* OsSi2 [Cmce], Rh substituting for Os (site 2 of 2), 1 in 8: PET-OMat-S (machine-learned potential) substitution energy -0.06 eV